Simulation summary

amorphous 2:1:1 indium-gallium-zinc oxide, O atom (neighbours Zn at 2.02 Å (which has 4 O), In at 2.08 Å (4 O), In at 2.11 Å (4 O), In at 2.25 Å (6 O); 2.39 Å from the defect) at an O vacancy (charge +1; the missing O was bonded to 3 In and 1 Zn; nearest metals In at 1.4 Å, In at 2.5 Å, In at 2.6 Å, Zn at 2.6 Å and Zn at 3.6 Å) by LAK on r2SCAN geometries (remark: not checked against measurements; a learned potential made the glass; it may ionize in a larger cell; this form is never the stable one in HSE06) → one-third of the trace of the ¹⁷O hyperfine tensor -96.0 MHz, ¹⁷O hyperfine coupling A_xx (smallest-magnitude principal value) -86.0 MHz, principal ¹⁷O hyperfine coupling constant of intermediate magnitude -86.0 MHz, principal ¹⁷O HFCC (largest in magnitude) -115 MHz
interstitial O at the Σ5 (210)[001] symmetric tilt grain boundary in fcc Cu, one O atom per 0.14 nm² of boundary, pulled along its normal at 0 K with the lateral lattice held, 30-site bicrystal 3.6 Å across at its narrowest with boundaries 12 Å apart, strain counted from the clean bicrystal's length, tension positive by DFT (PBEsol) (remark: not fully relaxed; a rearranged structure's, as it has already given way in part) → normal stress at 15% elongation 6.8 GPa
amorphous Ga-Zn oxide (Ga:Zn = 1:5), Zn atom (bonded to 4 O; 3.94 Å from the defect) at an O vacancy holding one H (charge -1; as H on metal; the missing O was bonded to 4 Zn; nearest metals Zn at 1.7 Å, Zn at 2.1 Å, Zn at 2.2 Å, Zn at 2.7 Å and Ga at 3.1 Å) by LAK on r2SCAN geometries (remark: such values missed their lab check; a learned potential made the glass; it may ionize in a larger cell; metals trap two of the electrons, and in HSE06 such forms are almost never as stable as charge +1) → C_Q (e²qQ/h) of ⁶⁷Zn -29.6 MHz
ZnO, Si_Zn defect, direction-averaged, q = +2, n_def = 1e20 cm⁻³, carrier-phonon scattering not included by r2SCAN + T-matrix and Boltzmann transport (remark: this method missed its lab check on dopants that give free carriers; the defect's scattering is probably a little low) → lattice thermal conductivity at 300 K with defect scattering from force-constant changes only 34.7 W/(m K)
gaseous ZrCl3Br⁻, doublet, anion of: bromotrichlorozirconium by ωB97X-D3(BJ) → zero-point vibrational energy 0.104 eV, lowest harmonic vibrational wavenumber 49 cm⁻¹, highest harmonic frequency 359 cm⁻¹
SiGe (F-43m) with P on 0.926% of the Ge sites (2.2×10²⁰ cm⁻³), ordered alloy, periodic array of neutral dopants, at the undoped r2SCAN lattice, no spin-orbit coupling by LAK on r2SCAN geometries (remark: not checked against measurements) → calculated forbidden energy gap of the dopant-free host 1.112 eV
gas-phase dissociative electron attachment e⁻ + CH2(SiMe3)2 → (CH3)2SiCH2Si(CH3)3 + CH3⁻, parent molecule: bis(trimethylsilyl)methane by PBE0-D3(BJ)//ωB97X-D3(BJ) (remark: not checked against measurements) → thermodynamic energy threshold E_thr at 0 K 3.83 eV
Ge(100)-(2×1), with one H on each dimer atom, N atom (in C2H6N; bonded to 2 C, and to Ge of the surface) of the adsorbed product of the step Ge-H* + SiMe3(NMe2) → Ge-NMe2* + SiHMe3, coverage 0.78 per nm² by PBEsol ΔSCF on r2SCAN+rVV10 geometries (remark: not checked against measurements; the product may have lower forms) → N 1s CLS (reference: N bonded to 2 C and 1 Si in gaseous TMSDMA) -1.30 eV